* Fm-3m RbBr(100) on Pa-3 MgTe2(100): r²SCAN+rVV10 separation work 0.231 J/m², shortest interatomic distance across the interface 3.60 angstrom, interfacial dipole -0.796 eV
* Zr3AlN (001) [Cmcm] on a Hf3Ge2 (110) [P4/mbm] substrate: r²SCAN+rVV10 separation work 3.35 J/m², shortest interatomic distance across the interface 2.42 angstrom, contact potential difference -0.416 eV
* Pb (110) [Fm-3m] on a Ti3Al (0001) [P6_3/mmc] substrate: r²SCAN+rVV10 separation work 2.16 J/m², shortest interatomic distance across the interface 2.76 angstrom, contact potential difference -0.456 eV
* RhTe (10-10) [P6_3/mmc]/InN (11-20) [P6_3mc] interface: r²SCAN+rVV10 with HSE06 band edges (remark: this method failed a lab check: a barrier's change between two metals on one substrate) Φ_Bn -0.641 eV, Φ_Bp 1.33 eV
* IrO2 (110) [P4_2/mnm] on a NbB2 (10-11) [P6/mmm] substrate: r²SCAN+rVV10 separation work 2.58 J/m², shortest interatomic distance across the interface 1.46 angstrom, contact potential difference 1.65 eV
* TiO2 (110) [P4_2/mnm]/MoSe2 (0001) [P6_3/mmc]: r²SCAN+rVV10 with HSE06 band edges VBO (TiO2 relative to MoSe2) -2.45 eV, CBO (TiO2 relative to MoSe2) -0.482 eV
* TiRu (100) [Pm-3m]/Lu2Ti2O7 (100) [Fd-3m] interface: r²SCAN+rVV10 with HSE06 band edges (remark: this method failed a lab check: a barrier's change between two metals on one substrate) Φ_Bn 1.14 eV, Φ_Bp 3.13 eV
* β-AlIn0.5Ga0.5O3/β-Al0.75Ga1.25O3 heterojunction grown on β-Al0.5Ga1.5O3(010): a dielectric-dependent hybrid + spin-orbit coupling CBO (β-Al0.75Ga1.25O3 relative to β-AlIn0.5Ga0.5O3) 0.838 eV, calculated band gap E_g of β-AlIn0.5Ga0.5O3 5.17 eV, calculated band gap E_g of β-Al0.75Ga1.25O3 5.91 eV
* MgGeAs2 (I-42d), (100) surface: r²SCAN+rVV10 surface energy σ 0.90 J/m²
* V(110) on HfO2(101) (tetragonal zirconia structure): r²SCAN+rVV10 equilibrium interfacial distance d_0 1.30 angstrom
* Nb3Te (100) [Pm-3n]/Sb2S3 (100) [Pnma] interface: r²SCAN+rVV10 with HSE06 band edges (remark: this method failed a lab check: a barrier's change between two metals on one substrate) Φ_Bn 0.602 eV, Φ_Bp 1.18 eV
* CdS (10-10) [P6_3mc]/AlSb (110) [F-43m]: r²SCAN+rVV10 with HSE06 band edges VBO (CdS relative to AlSb) -1.32 eV, CBO (CdS relative to AlSb) -0.685 eV
* P-3m1 Sb2Te(0001) on P63/m Si3N4(10-10): r²SCAN+rVV10 shortest interatomic distance across the interface 2.11 angstrom, interfacial dipole -1.50 eV
* Im-3m Cr(110) on Fm-3m Cs2PbCl6(110), fit 2: r²SCAN+rVV10 (remark: this method failed a lab check: work of separation) separation work 2.05 J/m²
* CoMn on an a-Al2O3 substrate: r2SCAN (remark: a learned potential made the glass) workfunction of the detached gate metal 4.14 eV, unrelaxed W_ad 1.86 J/m²
* TiNb3O6 (10-11) [R-3]/Si (110) [Fd-3m]: r²SCAN+rVV10 with HSE06 band edges VBO (TiNb3O6 relative to Si) -0.785 eV, CBO (TiNb3O6 relative to Si) -0.553 eV
* orthorhombic As3Ca3Ga (Pnma, No. 62): r2SCAN E_f -1.20 eV per atom
* I41md NbP(101) on P-3m1 CaMg2N2(0001): r²SCAN+rVV10 (remark: this method failed a lab check: work of separation) separation work 1.43 J/m²
* Im-3m Li(110) on Pnma SrTa2O6(101): r²SCAN+rVV10 (remark: this method failed a lab check: work of separation) separation work 1.31 J/m²
* Zr2Ni (110) [I4/mcm] on an InSb (111)A [F-43m] substrate: r²SCAN+rVV10 (remark: this method failed a lab check: work of separation) separation work 2.55 J/m²
* SrIn2P2 (0001) [P6_3/mmc] on a LaOF (101) [P4/nmm] substrate: r²SCAN+rVV10 separation work 1.10 J/m², shortest interatomic distance across the interface 2.08 angstrom, interfacial dipole 0.822 eV
* a-YO0.91N0.39/GaN: r2SCAN (remark: a learned potential made the glass) gate insulator density ρ_ins 4.78 g/cm3, ε_∞ of the gate dielectric 4.55
* Fm-3m HfN(100) on I-42d SiO2(110): r²SCAN+rVV10 shortest interatomic distance across the interface 2.00 angstrom, interfacial dipole -1.84 eV
* Hf5Te4 (100) [I4/m] on a HoS (100) [Fm-3m] substrate, coincidence cell 2: r²SCAN+rVV10 separation work 0.471 J/m², shortest interatomic distance across the interface 3.10 angstrom, contact potential difference 1.53 eV
* ML PtSe2/NbS2 interface: r²SCAN+rVV10 work per unit area to rigidly separate the interface 0.311 J/m², monolayer–substrate separation 3.19 angstrom, contact work function 6.31 eV, vacuum level with the sheet relative to that without it -0.601 eV
* F-43m ZnTe(100) on C2/m GaTe(20-1): r²SCAN+rVV10 with HSE06 band edges VBO (ZnTe relative to GaTe) 0.405 eV, CBO (ZnTe relative to GaTe) 0.789 eV
* CrB (010) [Cmcm] on an AlInAs2 (001) [P-4m2] [zincblende (100)] substrate: r²SCAN+rVV10 (remark: this method failed a lab check: work of separation) separation work 2.21 J/m²
* Cmc21 Al4CO4(110) on Fd-3m Si(111): r²SCAN+rVV10 shortest interatomic distance across the interface 1.70 angstrom
* Al (001)/HfC (110) stack: r²SCAN+rVV10 equilibrium interfacial distance d_0 2.20 angstrom
* NdZn (111) [Pm-3m] on a Co (0001) [P6_3/mmc] substrate: r²SCAN+rVV10 separation work 3.15 J/m², shortest interatomic distance across the interface 2.48 angstrom, contact potential difference -1.08 eV
* Fm-3m Au(111) on Pna21 MgGeN2(100): r²SCAN+rVV10 shortest interatomic distance across the interface 2.16 angstrom, interfacial dipole 0.754 eV
* PbTiO3 (110) [Pm-3m] on a Gd2O3 (110) [Ia-3] substrate: r²SCAN+rVV10 separation work 1.91 J/m², shortest interatomic distance across the interface 2.22 angstrom, interfacial dipole 1.25 eV